Calculated properties

N on O's site in amorphous Ga-Zn oxide (Ga:Zn = 2:1), charge +1, as N bonded to an O, with O bonded to Ga at 1.84 Å, Zn at 2.12 Å, and N bonded to Ga at 1.83 Å, Ga at 1.87 Å by r2SCAN (remark: a learned potential made the glass) → bond length d(O-N) 1.524 Å, wavenumber of the highest harmonic normal mode of the defect in a frozen host 897 cm⁻¹, Bader charge q$_{Bader}$ of that O -0.91 e, Bader charge q$_{Bader}$ of that N -0.93 e
monolayer MoS$_2$ with O substituting for S at 0.7 per nm², recoil ejection of MoO from the surface, kick along the outward normal to the group MoO as a whole with ligands that it shared with its neighbours, which has 5 Mo-S and 2 O-Mo bonds to the surface and whose Mo lies 1.63 Å below the highest atom, 1.40 nm² cell at 0 K by r2SCAN → average Mo-S bond length to the surface before the kick 2.41 Å, average O-Mo bond length to the surface before the kick 2.07 Å, Mo-O bond length within the group before the kick 2.07 Å, group Bader charge q$_{Bader}$ before recoil 0.31 e, pre-recoil Bader charge Q$_B$ of the Mo that receives the kick 1.25 e, mean Bader charge ⟨q_Mo⟩ of its bonding partners before the recoil 1.25 e
HZO [Pc, monoclinic], H–Sc defect pair (H$_{i}$–Sc$_{Hf}$), net spin 1 μB at charge +1 and 0 μB at charge 0, in a metastable form at charge +1 by DD-r2SCAN (remark: the host also self-traps holes; from an extrapolated curve; such barriers missed their lab check, and real ones can be far lower) → E$_b$,p (classical, CC diagram, q = 0 before capture) 0.02 eV, Marcus-theory energy barrier to hole capture, initial charge 0 0.03 eV
Rh(CH$_2$CHCH$_2$)(CO)$_2$* + O* → Rh(CO)$_2$* + CH$_2$CHCH$_2$O* on Rh(111) (7.9 O/nm² precoverage), 1.01 nm² cell by harmonic transition-state theory on RPBE//rev-vdW-DF2 (remark: the layer rearranges into a higher form than its reference, and a lower one may exist; the barrier may be too high, as the path starts above the reactants' lowest state; the search may have missed a lower arrangement of the layer; the barrier may be too low, as DFT didn't follow the whole path; DFT didn't follow the whole path; may be too fast, as any rise to the separated fragments isn't counted) → 200 °C forward rate constant per site at unit coverages, log10(k/s⁻¹) -6.6, 300 °C forward rate constant per site at unit coverages, log10(k/s⁻¹) -2.9, 400 °C forward rate constant per site at unit coverages, log10(k/s⁻¹) -0.3
reaction 5 Ti(C6H6)2(g) + 3/2 Si3H8(g) → Ti5Si3(s) + 10 C6H6(g) + 3 H2(g) + 3/2 SiH4(g) by rev-vdW-DF2 (remark: this method missed its lab check, putting depositions too far uphill) → ΔE$_{rxn}$ (electronic) -6.47 eV, reaction Gibbs energy at 200 °C with all gaseous species at partial pressures of 1 bar -11.08 eV, reaction Gibbs energy at 300 °C with all gaseous species at partial pressures of 1 bar -12.03 eV, reaction Gibbs energy at 400 °C with all gaseous species at partial pressures of 1 bar -12.96 eV
a (110) superlattice of rock-salt MgO and ZnO, 3 and 1 cation planes in turn, stress-free by LDA (remark: not checked against measurements) → E − [0.75 E(rs-MgO) + 0.25 E(wz-ZnO)] 44.5 meV per formula unit
α-alumina, Zr–F defect pair (Zr$_{Al}$–F$_{O}$), charge -1, spin 1/2, about C1 symmetry, nucleus: Zr with 5 O at 2.06 to 2.37 Å and 1 F at 2.11 Å, part of the defect and with the most spin by PBEsol on HSE06 geometries (remark: hardly checked against measurements for such a metal; much of the isotropic part may be the PAW potential's error; the isotropic part is numerically unsure by about 3 MHz; the orbital term is left out, and may be large; the isotropic part lacks core polarization) → ⁹¹Zr isotropic hyperfine coupling constant 31.5 MHz
amorphous gallium zinc oxide with an atomic Ga:Zn ratio of 1:1, Zn atom (bonded to 4 O; 3.90 Å from the defect) at an O vacancy (charge +2; the missing O was bonded to 2 Ga and 1 Zn; nearest metals Ga at 2.0 Å, Ga at 2.1 Å, Zn at 2.1 Å, Ga at 2.2 Å and Ga at 3.2 Å) by r2SCAN (remark: not checked against measurements; a learned potential made the glass; includes a lasting rearrangement of the glass; without the cell's charged background, about 0.2 eV higher per unit of positive charge; with the core hole its sign may differ) → initial-state Zn 1s core-level binding energy shift relative to the Zn average in the defect-free film -0.45 eV, initial-state ΔBE(Zn 1s) vs. the same atom without the defect -0.30 eV
Ru(0001), with a quarter layer of O in hcp hollows (2×2), band of the C-H stretch of CH3 bonded to N (mixed with the antisymmetric C-H stretch of CH3 bonded to N; the 2nd highest in wavenumber of 4 such; 2 modes per cell) at the reacting site after the step Hf(NMe2)4 → Hf(NMe2)3* + NMe2*, 1.0 nm² cell by PBEsol (remark: the product may have lower forms) → bond length averaged over the stretching bonds 1.113 Å
monoclinic hafnium oxide [P2$_1$/c, monoclinic], S–Ba defect pair (S$_{O}$–Ba$_{Hf}$), charge -1, spin 1/2, on the O site with 3 Hf at a mean 2.08 Å, about C1 symmetry, nucleus: O with 3 Hf at 2.10 to 2.15 Å, 2.54 Å from the atom with the most spin by r2SCAN on HSE06 geometries (remark: this charge is never the stable one; in a test radical the isotropic part was over 25% off the all-electron value) → ¹⁷O isotropic hyperfine coupling constant -15.7 MHz, anisotropic ¹⁷O hyperfine coupling constant b (A∥ = a + 2b) -8.56 MHz
cubic boron arsenide, Cl-on-As substitution (Cl$_{As}$), charge +2, no free-carrier scattering, 1e20 defects/cm³ by HSE06 (partly with r2SCAN force constants) + T-matrix and Boltzmann transport (remark: the same calculation in r2SCAN missed its lab check on dopants that give free carriers; from a small supercell, whose images affect the defect strongly; rough, as an atom is too loosely held to be harmonic) → mode-averaged phonon scattering rate at 1.5 THz due solely to defect-induced mass disorder 0.057 ns⁻¹, mode-averaged phonon scattering rate at 2 THz due solely to defect-induced mass disorder 0.18 ns⁻¹, mode-averaged phonon scattering rate at 3 THz due solely to defect-induced mass disorder 0.96 ns⁻¹, mode-averaged phonon scattering rate at 4 THz due solely to defect-induced mass disorder 3.7 ns⁻¹, mode-averaged phonon scattering rate at 6 THz due solely to defect-induced mass disorder 27 ns⁻¹, mode-averaged phonon scattering rate at 8 THz due solely to defect-induced mass disorder 47 ns⁻¹
gaseous W(CO)(NH3), name: ammine(carbonyl)tungsten by binary-encounter-Bethe (BEB) theory on G0W0 levels//ωB97X-D3(BJ) (remark: not checked against measurements) → electron-impact TICS at 8 eV 1.76 Å², electron-impact TICS at 10 eV 3.75 Å², electron-impact TICS at 12 eV 5.37 Å², electron-impact TICS at 15 eV 7.23 Å², electron-impact TICS at 20 eV 9.93 Å², electron-impact TICS at 30 eV 13.3 Å²